DFT results

| compound | case | method | remark | result |
|---|---|---|---|---|
| In on Si's site near the interface of SiO2 on Si(001) | 3.6 Å into the Si from interface 1 | HSE06 | one site in one model; one charge is only metastable; this method missed its lab check | E$_t$ − E$_v$ (+1/0), Si -0.10 eV |
| near-interface O vacancy in HfSiO$_4$/Si(001) | 5.7 Å deep in a-HfSiO$_4$ on the lower Si(001) face, interface 2, 2 Si neighbours | HSE06 | one site in one model; a metastable level; not converged with the cell's size; a lower structure may be missing; this method missed its lab check | E$_t$ − E$_v$ (+2/+1), Si 0.61 eV; depth of the (+2/+1) transition level below the Si conduction band edge 0.52 eV; (+2/+1) charge transition level above the a-HfSiO$_4$ VBM 3.80 eV; depth of the (+2/+1) defect level below the conduction band edge of amorphous HfSiO$_4$ 2.10 eV |
| near-interface O vacancy in Si$_4$O$_5$N$_2$/Si(001) | distance to interface 1 = 4.3 Å, in a-Si$_4$O$_5$N$_2$, Si coordination number 2 | r2SCAN | one site in one model; one charge is only metastable; the same calculation in HSE06 missed its lab check | E$_t$ − E$_v$ (+2/+1), Si -0.47 eV; E$_t$ − E$_v$ (+2/0), Si -1.45 eV; E$_t$ − E$_v$ (+1/0), Si -2.43 eV |
| an N vacancy near the interface of Si3N4 on Si(111) | 3.6 Å into the amorphous Si3N4 from interface 2, at a site bonded to 3 Si | TASK | one site in one model; one charge is only metastable; includes a wider rearrangement of the stack; the carrier is trapped on other atoms nearby; its rebonding leaves an atom further out short of a bond; not converged with the cell's size; the same calculation in HSE06 missed its lab check | E$_t$ − E$_v$ (+2/+1), Si -1.05 eV |
| an O vacancy with added 2 H near the interface of HfO2 on Si(001) | 0.3 Å into the amorphous HfO2 from interface 1, the upper (001) face of Si against HfO2 | HISS | one site in one model; one charge is only metastable; the same calculation in HSE06 missed its lab check | E$_t$ − E$_v$ (+1/0), Si -0.61 eV |